DFT results

[HSE06] Ba3SiO5 (space group I4/mcm), Te substituting for Si, 1 in 4: substitution energy E_sub = 7.36 eV
[rev-vdW-DF2] Ta4MoSe10 (space group #8), Nb atom occupying a Ta lattice site (Nb_Ta) (site 3 of 4), 1 in 12 (remark: doubtful: it includes the strain energy of another functional's geometry): substitution energy E_sub = -0.09 eV
[r2SCAN] SnSi13 (space group #44), Ga atom occupying a Si lattice site (Ga_Si) (site 1 of 7), 1 in 26: substitution energy E_sub = 0.59 eV
[MACE-MPA-0 (machine-learned potential)] PbFCl-type CaHCl (space group P4/nmm), O substituting for Cl, 1 in 16: substitution energy E_sub = -0.41 eV